crystal & space group & system & method & remark & result \\
\hline
diffusion of the pair of substitutional S and a vacancy on Si sites along the (103)[010] symmetric tilt grain boundary in C11b MoSi2 & - & - & r2SCAN & not checked against measurements & segregation energy relative to the same defect in bulk MoSi$_{2}$ (negative = favourable) -1.40 eV \\
reconstructed (101) surface of α-cristobalite SiO$_{2}$ with NH$_{2}$, in which 0.6 NH$_{2}$ per nm² have been replaced by F & - & 1.63 nm² slab cell & r2SCAN+rVV10 & from a provisional projection; the surface is metastable, as it has a lower form & ⟨ICOHP⟩ of F–Si bonds, added F bound to 1 Si -8.96 eV; ⟨ICOBI⟩(F–Si), added F, CN_Si = 1 0.66 \\
In_6 cluster on uncovered β-Si$_{3}$N$_{4}$(0001) & - & lowest in energy among the heaped or upright isomers & r2SCAN+rVV10 & the surface is metastable, as it has a lower form & min. d(In–In), intracluster 2.83 angstrom; min. distance to a surface nitrogen atom 2.14 angstrom; net atomic charge summed over the cluster, Bader method 2.95 e; net Hirshfeld spin moment of the cluster 1.1 μ_B; E$_{adh}$ (vs. isolated cluster at its as-adsorbed geometry, positive if bound) 12.86 eV \\
tetragonal (P42/nmc) HfO2 with Y on 6.25% of the cation sites and compensating vacancies on 1.56% of the O sites & - & clamped to the polar phase's (111) plane at +2% biaxial strain, in its own lowest orientation, one quasi-random Hf30Y2O63 cell & r2SCAN+rVV10 & this method missed its lab check; the tetragonal cell is distorted, and is tetragonal only on average & ΔE relative to the polar Pca2_1 film 13.1 meV per formula unit \\
(0001) face of AlN with three quarters of its outermost aluminum atoms bound to OH and the remainder to H$_{2}$O & - & Mo atom (bonded to 2 O and 2 Cl, and to O of the surface) of intact adsorbed MoO2Cl2, adsorbate coverage of 1.00 per nm² & PBEsol ΔSCF on r2SCAN+rVV10 geometries & not checked against measurements; the slab has an unscreened polarization field; the surface is metastable, as it has a lower form; less sure, as electrons probably drifted into a level that the hole pulls down; less sure for a transition metal in a compound & Mo 3d5/2 binding energy minus that of Mo coordinated by 2 O and 2 Cl in gas-phase MoO$_{2}$Cl$_{2}$ -1.96 eV \\
AlAs & F-43m, #216 & Zn_Al substitutional defect at a 90° Shockley partial with Al core, Burgers vector 1/6⟨112⟩, line along ⟨110⟩, glide plane (111), core structure: glide set, with the double-period reconstruction, one defect per 16.1 Å of line & r2SCAN & - & shortest interatomic distance from Zn in the bulk crystal (charge state -1) 2.45 angstrom; Löwdin partial charge of Zn in the bulk for the -1 charge state 1.26 e \\
bare β-Ga2O3(010) & - & O atom (bonded to C, and to Ga of the surface; accepting an H bond from O) of intact adsorbed hexafluoroacetylacetone (enol), coverage 0.73 per nm² & PBEsol ΔSCF on r2SCAN+rVV10 geometries & its lab check passed, but had no case like this; the surface is metastable, as it has a lower form; at best metastable, as a reacted form is lower; a bond of the surface opens & O 1s core-level binding energy (CLBE, from the surface's pre-adsorption vacuum level, aligned to one measured peak) 538.40 eV; O 1s CLS relative to the substrate component 1.98 eV \\
near-surface diffusion of atomic N into the Mo(100) slab & - & N areal density 1.3 nm⁻², from the energetically preferred site in the top 2.15 Å to that 2.15–4.3 Å below the surface & RPBE + harmonic transition-state theory on rescaled rev-vdW-DF2 geometries and vibrations & the same calculation in rev-vdW-DF2 missed its lab check; run without spin, though it may be magnetic & log₁₀[k(200 °C)/s⁻¹] -2.0; log₁₀[k(300 °C)/s⁻¹] 0.7; log₁₀[k(400 °C)/s⁻¹] 2.5 \\
gaseous VCl3(OSiMe3)⁺ & - & singlet, cation of: trichloro(trimethylsiloxo)vanadium & ωB97X-D3(BJ) & - & Hirshfeld charge q(V) 0.52 e; Hirshfeld charge on each Cl atom 0.06 e; Hirshfeld charge of the trimethylsilanolate ligand 0.32 e \\
an O vacancy near the interface of amorphous HfO2 on amorphous Al2O3 & - & 5.0 Å into the amorphous Al2O3 from interface 1, at a site bonded to 3 Al & HSE06 & one site in one model; includes a wider rearrangement of the stack; a lower state of another sort isn't counted; not converged with the cell's size; an unsure charge correction; a lower structure may be missing; this method missed its lab check & trap energy E$_{T}$ − E$_{V}$ for the +2/0 transition, with respect to the a-HfO$_{2}$ valence band 3.54 eV; trap level (+2/0) below E$_{C}$ of a-HfO$_{2}$ 2.02 eV; trap energy E$_{T}$ − E$_{V}$ for the +2/0 transition, with respect to the a-Al$_{2}$O$_{3}$ valence band 3.50 eV; trap level (+2/0) below E$_{C}$ of a-Al$_{2}$O$_{3}$ 1.94 eV \\
amorphous In-Ga oxide (In:Ga = 1:2) & - & O atom (bonded to 3 Ga; 2.44 Å from the defect) at an O vacancy with one H 4.3 Å away (charge +1; as H on metal; the missing O was bonded to 1 In and 2 Ga; the metals nearest to the vacant site are Ga at 1.9 Å, In at 2.0 Å, Ga at 2.3 Å, In at 2.9 Å and Ga at 3.5 Å) & LAK on r2SCAN geometries & such values missed their lab check; a learned potential made the glass & ¹⁷O quadrupolar coupling constant C_Q 3.42 MHz \\
a-InGaZnO$_{4}$ cooled at a rate of 3 × 10¹² K/s & - & O atom (bonded to 3 In and 1 Zn; 3.45 Å from the defect) at an O vacancy holding one H (charge +1; as H on metal; the missing O was bonded to 1 In, 1 Ga and 1 Zn; nearest metals Zn at 1.8 Å, In at 2.0 Å, Ga at 2.5 Å, Ga at 3.3 Å and In at 3.7 Å) & HSE06 on r2SCAN geometries & such values missed their lab check; a learned potential made the glass & ¹⁷O quadrupolar coupling constant C_Q 2.29 MHz \\
amorphous phase of In-Ga-Zn-O with 2:1:3 cation stoichiometry & - & In atom (neighbours O at 2.06, 2.09, 2.21, 2.36 and 2.41 Å; H at 1.86 Å; nearest metal Zn at 3.11 Å; 1.86 Å from the defect) at interstitial H (charge -1; as H on metal; nearest metals In at 1.9 Å, In at 2.5 Å, In at 2.5 Å, Zn at 2.5 Å and Ga at 2.7 Å) & r2SCAN ΔSCF & not checked against measurements; a learned potential made the glass; usually not the lowest form at this charge; without the cell's charged background, about 0.2 eV higher per unit of positive charge & In 3d core-level binding energy shift relative to the In average in the defect-free film -0.27 eV \\
the reaction Rh(Me-amd)(CO)2* → Rh(Me-amd)(CO)* + CO* on Rh(111) precovered with 11.4 Al per nm² & - & 1.57 nm² cell, Me-amd: N,N'-dimethylacetamidinate & r2SCAN+rVV10//rev-vdW-DF2 & the same calculation in rev-vdW-DF2 missed its lab check on clean surfaces' barriers; the surface itself rearranges; the layer rearranges into a higher form than its reference, and a lower one may exist; an adsorbed state may be short-lived; it may split as it lands; the layer has a lower arrangement that the search missed; the barrier may be far too high, as the path may not begin at the reactant's lowest pose; the search may have missed a lower arrangement of the layer; only an estimate, as no saddle converged; the slab's lower magnetic state isn't used & transition-state energy relative to the adsorbed reactant 0.52 eV \\
MoP & P-6m2, #187 & vacancy-mediated migration of In, on the P sublattice, in a pair with one P vacancy & PBEsol on r2SCAN geometries & not checked against measurements & E$_{b}$(solute–vacancy), with E$_{b}$ > 0 for attraction 0.06 eV \\
monoclinic ZrO$_{2}$(001) carrying 7.5 bridging OH groups per nm² & - & etch step *Zr + *OH + HCl(g) + H2O(g) → *Zr-Cl + H2O(g) + H2O(g) (HCl turning OH into H2O, with H2O as the proton's relay), A$_{cell}$ = 1.07 nm² & RPBE//r2SCAN+rVV10 & not checked against measurements; a better way to the gas may need less & ΔE$_{des}$ for removal of both gas-phase products 0.65 eV \\